Computed values

bixbyite Sc2O3, strontium incorporated on the scandium sublattice, on the 8a site with 6 O neighbours at a mean 2.12 Å / HSE06 (remark: not checked against measurements) / highest stable charge q: 1 e
rhombohedral Bi2Te3 (R-3m), magnesium incorporated on the bismuth sublattice / r²SCAN+rVV10 with HSE06 band edges (remark: this method missed its lab check) / highest stable charge q: 0.00 e / q_min (lowest stable charge state): -1 e
Si2CN4 (Aea2), Na on Si's site / r²SCAN with HSE06 band edges / highest stable charge q: 3 e / q_min (lowest stable charge state): -3 e
stibnite Sb2S3, interstitial oxygen atom / DD-RSH-CAM (remark: a lower state may be missing; a further charge may be stable; this method missed its lab check) / highest stable charge q: 4 e / q_min (lowest stable charge state): -2 e
orthorhombic ordered Mg0.5Zn0.5O (Pmc2_1), bismuth incorporated on the zinc sublattice, an ordered alloy / HSE06 (remark: a further charge may be stable) / highest stable charge q: 3 e / q_min (lowest stable charge state): 0.00 e
rhombohedral LaAlO3 (R-3c), interstitial Ni / HSE06 (remark: a lower state may be missing; a further charge may be stable; this method missed its lab check) / highest stable charge q: 2 e / q_min (lowest stable charge state): 0.00 e
cubic La2O3, aluminum incorporated on the lanthanum sublattice, on the 24d site with 6 O neighbours at a mean 2.45 Å / r²SCAN with HSE06 band edges (remark: the carriers may be the host's own; a charge may not be stable; a further charge may be stable) / highest stable charge q: 2 e
Sb-for-S substitution in a freestanding 1T-phase ZrS2 monolayer / dielectric-dependent range-separated hybrid r²SCAN (remark: a further charge may be stable) / highest accessible stable charge state q: 2 e / q_min (stable charge states): -1 e